substrate-free HfO2 film 6 cation layers thick, cut parallel to the (001) plane of the monoclinic P21/c crystal, 2×1 in-plane supercell, bare slab, 2 In replacing Hf plus 1 O vacancy in a 53 Å² cell, dopants in the topmost cation layer; r²SCAN+rVV10 (remark: not checked against measurements); solution energy per indium atom from bixbyite In2O3, releasing monoclinic HfO2 -0.011 eV per In; doping-induced change in the vacuum level difference (dopant-side surface minus opposite surface) -0.08 eV
gallium zinc oxide (amorphous, 5 Ga per 1 Zn), Ga atom (with a share of the trapped electrons; neighbours O at 1.87, 1.89 and 1.95 Å; nearest metal Ga at 2.39 Å; 4.68 Å from the defect) at interstitial H (charge -1; as a hydroxyl; nearest metals Ga at 2.4 Å, Zn at 2.5 Å, Zn at 2.5 Å, Ga at 2.6 Å and Ga at 2.7 Å); HSE06 on r²SCAN geometries (remark: such values missed their lab check; a learned potential made the glass; metals trap two of the electrons; includes a lasting rearrangement of the glass; the sign means little, as η is near 1); ⁷¹Ga NMR quadrupolar coupling parameter C_Q 20.9 MHz; asymmetry parameter η of the electric field gradient tensor 0.98
reaction Si3H8* → SiH3SiHSiH3* + H* on Si-terminated PtSi(011) (axes b < a < c) precovered with 4.4 PF3 per nm², surface cell area 1.58 nm²; r²SCAN+rVV10//rev-vdW-DF2 (remark: the same calculation in rev-vdW-DF2 missed its lab check on clean surfaces' barriers; the layer has a lower arrangement that the search missed; the search may have missed a lower arrangement of the layer); activation energy from the adsorbed reactant 0.08 eV; apparent activation energy relative to the gas-phase reactant -0.39 eV; ΔETS relative to the clean surface (gas-phase reference for both) 0.04 eV
HZO (space group Pc, #7), Ta_Hf–La_Zr center, spin-1/2 center of approximate C1 symmetry in the -1 charge state, polar o-phase, Hf and Zr ordered on alternate (001) planes; HSE06; combined contribution of all hafnium atoms to the net spin magnetisation 0.01 electrons; combined contribution of all lanthanum atoms to the net spin magnetisation 0.00 electrons; combined contribution of all oxygen atoms to the net spin magnetisation 0.23 electrons; combined contribution of all tantalum atoms to the net spin magnetisation 0.69 electrons; combined contribution of all zirconium atoms to the net spin magnetisation 0.07 electrons
indium gallium oxide (amorphous, 1 In per 5 Ga), In atom (bonded to 6 O; to 5 O without the defect; 3.48 Å from the defect) at an O vacancy (charge +2; the missing O was bonded to 3 Ga; nearest metals Ga at 1.8 Å, Ga at 2.3 Å, Ga at 2.4 Å, Ga at 2.5 Å and In at 3.5 Å); r²SCAN (remark: such values missed their lab check, which had only other elements; a learned potential made the glass); ¹¹⁵In quadrupolar coupling constant C_Q 186 MHz; asymmetry parameter η of the electric field gradient tensor 0.74
H at the fcc Au Σ5 (210)[001] symmetric tilt GB, solute coverage of one atom per 0.76 nm²; PBEsol (remark: only its sign in r2SCAN was checked against measurements); effect of solute on work of separation, per solute atom, Rice-Wang (positive = cohesion-enhancing, negative = embrittling), ground-state solute site on either fracture surface -0.55 eV
dried amorphous SiO2, with strained, exposed Si and 1.4 free OH per nm², Al atom (bonded to 3 C, and to O of the surface) of intact adsorbed AlEt3, coverage 0.69 per nm²; HSE06 ΔSCF on r²SCAN+rVV10 geometries (remark: its lab check passed, but had no case like this; one small patch, and a learned potential made the glass; the surface is metastable, as it has a lower form; its calibration, in a metal, may not carry over; at best metastable, as a reacted form is lower); Al 2p3/2 core-level binding energy (CLBE, from the surface's pre-adsorption vacuum level, aligned to one measured peak) 77.59 eV
metal–ferroelectric–metal stack (Pca2_1 Hf0.5Zr0.5O2 (001) film, ZrN (001) electrodes, short-circuited), single-domain ordered-alloy slab with 8 cation planes, rock-salt-structured ZrN strained to match it, abrupt contacts, P = 0 for cubic fluorite; RPBE on r²SCAN+rVV10 geometries (remark: the same calculation in HSE06 missed its lab check); φBn at the interface where P points from the electrode into the film 1.07 eV; electron Schottky barrier height with polarization pointing toward the interface 1.04 eV; Schottky barrier for holes ΦBp (P away from the contact) 3.08 eV; hole Schottky barrier height with polarization pointing toward the interface 3.11 eV
copper dialuminide (space group I4/mcm, #140), Cl at a vacancy of Al near Al on Cu's site; RPBE + defect scattering theory (remark: not checked against measurements); direction-averaged residual resistivity per atomic percent in the dilute limit 13.2 μΩ cm per at.%
Y- and Nb-codoped o-HfO2 (Pca2₁), Y at 6.25% and Nb at 6.25% of the cation sublattice, εxx = εyy = -2% referred to the polar phase's (001) plane, this phase's own lowest-energy orientation, one SQS realization, Hf28Y2Nb2O64; PBEsol (remark: not checked against measurements); pseudocubic short-axis length 4.929 Å; length of the middle pseudocubic axis 5.131 Å; length of the longest pseudocubic cell edge 5.254 Å
zinc telluride (space group F-43m, #216), V_Zn defect, M_tot = 1 μ_B at q = -1, M_tot = 0 μ_B at q = -2; DD-r²SCAN (remark: such values missed their lab check); ħω_eff, charge state q = -1, along the -1/-2 configuration coordinate 8 meV; Franck–Condon relaxation energy in charge state -2 after a vertical transition from charge state -1 0.16 eV; electron–phonon coupling strength (Huang–Rhys factor) in charge state -2, from the geometry of charge state -1 13; ħω_eff, charge state q = -2, along the -1/-2 configuration coordinate 11 meV; 0 K emission peak width (FWHM) for capture of a CBM electron by the -1 charge state 0.12 eV
rhombohedral bismuth selenide (space group R-3m, #166), O_i defect, Δμi = 0 for all elements, relative to the elemental phases; HSE06 (remark: a lower state may be missing; not checked against measurements); formation energy with the Fermi level at midgap 0.18 eV; lowest-formation-energy charge state at midgap 0.00 e; energy of formation for net charge 0 with the electron chemical potential at the VBM 0.18 eV; energy of formation for net charge -2 with the electron chemical potential at the VBM 1.32 eV